Simulation summary

Crystal	Symmetry	Theory	Remark	Result
CaGaTeO6	P-31c	r²SCAN	-	C11 225 GPa; C12 116 GPa; C13 68.4 GPa; C33 107 GPa; C44 32.3 GPa; C15 6.9 GPa
AgWO$_{4}$	P2/c, monoclinic	r²SCAN	elastically unstable	C44 25.7 GPa; C55 75.7 GPa; C66 -52.7 GPa; C15 25.5 GPa; C25 -3.0 GPa; C35 51.0 GPa
Sc$_{3}$GeN$_{2}$	P6$_{3}$/mmc, hexagonal	r²SCAN	-	C11 298 GPa; C12 78.4 GPa; C13 76.0 GPa; C33 296 GPa; C44 107 GPa
AgS$_{2}$O$_{6}$F$_{2}$	P2$_{1}$/c, monoclinic	r²SCAN	-	C46 -1.7 GPa
C$_{12}$H$_{8}$CuN$_{10}$	P2$_{1}$/c, monoclinic	r2SCAN+rVV10	-	C46 3.6 GPa
C$_{11}$H$_{19}$ClNNbOSi	P-1, triclinic	r2SCAN+rVV10	-	C44 9.1 GPa; C55 7.3 GPa; C66 5.7 GPa; C14 -0.8 GPa; C15 2.2 GPa; C16 1.7 GPa
Fe2CoIr9	P4/mmm	r²SCAN	-	C11 472 GPa; C12 221 GPa; C13 229 GPa; C33 489 GPa; C44 221 GPa; C66 213 GPa
C$_{20}$H$_{18}$N$_{4}$	P-1, triclinic	r2SCAN+rVV10	-	C24 13.6 GPa; C25 3.9 GPa; C26 4.1 GPa; C34 6.2 GPa; C35 3.4 GPa; C36 2.6 GPa